According to DFT-LDA, Ga₄P₃As (space group P4̄3m) (lattice fixed to that of Ga₄P₃Sb) has a computed lowest direct bandgap of 0.727 eV.
According to DFT (PBEsol), Mg2Ga3AlO8 (space group R3m) (-2.25% biaxial strain in the (0001) plane) has a computed lowest direct bandgap of 3.301 eV.
According to WC, Ba₂LaTaO₆ (space group C2/m) has a ΔEf of -3.28 eV per atom.
According to MVS, MgMnNi₂C (space group P4/mmm) (remark: not the ground state) has an electronic density of states near the Fermi level (within about 0.2 eV) of 0.798 states/eV per atom, an electron spin polarization in an energy window around EF of 20.89 % and a max. atomic spin moment ms of 2.794 μ_B.
According to HSE06 hybrid DFT, LiVSeS₂ (space group Cm) has a computed VBM–CBM gap of 1.65 eV.
At the DFT (PBEsol) level, Lu2TeSeH2 (space group P-6m2) (1 + 1 superlattice) shows an elastic stiffness coefficient c33 of 181.4 GPa, an elastic stiffness coefficient c44 of 76.47 GPa, a polycrystalline Poisson's ratio ν (Hill average) of 0.184, a longitudinal acoustic velocity (polycrystalline average) of 4.339 km s⁻¹, a transverse elastic wave velocity in the polycrystal of 2.699 km s⁻¹ and an elastic-constant Debye temperature TD of 350.1 K.
According to MACE-MPA-0 (machine-learned potential), TiW2Pt2Al3 (space group P4mm) has a lowest ω_opt(Γ) (< 0 if imaginary) of 54.66 1/cm.
According to HSE06 hybrid DFT, A15 Ta₃Sn (-2.4% isotropic strain within the (001) plane) has a computed VBM–CBM gap of 0.00 eV. Measurements on unstrained Ta3Sn (A15, Pm-3n) find a band gap of 0 eV (a metal, no gap).
According to DFT (PBEsol), MoP₂ (space group C2/m) has a lowest ω_opt(Γ) (< 0 if imaginary) of 185.9 1/cm.
At the HSE06 hybrid DFT level, Ba₂LaRuO₆ (space group R3̄) (+0.75% isotropic strain within the (0001) plane) (remark: not the ground state) shows a unit-cell parameter a of 6.107 Å, a length of lattice vector c of 14.52 Å, a calculated density of 6.488 g cm⁻³, an average distance from each atom to its closest neighbor of 2.160 Å, a shortest center-to-vertex distance in the Ba coordination polyhedron of 2.786 Å and a longest Ba bond length in the first coordination shell of 3.094 Å.
At the DFT (PBEsol) level, chalcopyrite BeGeN₂ shows an elastic-constant Debye temperature TD of 851.7 K.
According to r2SCAN meta-GGA, Zr₄PdAg (space group P4/mmm) has a (ρλ)_c of 29.14 10⁻¹⁶ Ω m².